First-principles data

According to rev-vdW-DF2, vanadium on W's site beside O on Se's site in free-standing monolayer 2H-WSe2 (remark: not checked against measurements) has a formation energy when neutral (from bcc V, O2 gas, bcc W and solid Se) of -2.13 eV.
At the rev-vdW-DF2 level, C on S's site beside a vacancy of S in the same plane in free-standing monolayer 2H-MoS2 (remark: not checked against measurements) shows a formation energy when neutral (from graphite and α-S) of 6.61 eV.
According to r²SCAN+rVV10, S_i within the layer of freestanding monolayer WS$_2$ (2H phase) under a biaxial compressive strain of 2% (remark: the same atoms are lower as another defect; not checked against measurements) has an E$_f$^0 referenced to α-sulfur of 8.05 eV, a formation energy of the neutral defect under W-rich conditions of 9.30 eV and a formation energy of the neutral defect under S-rich conditions of 8.05 eV.